ZrTi2Si3O12 (P1) was studied in PBE (remark: doubtful), where its orientationally averaged effective hole mass (harmonic average) equals 3.096 m0.

Within PBEsol, ScInGa2Al2N6 (Cm) is found to have an orientationally averaged effective hole mass (harmonic average) of 1.411 m0 and a mixing enthalpy with respect to Cm ScGa3Al2N6 and Cm ScIn3Al2N6 of 19.12 meV atom⁻¹.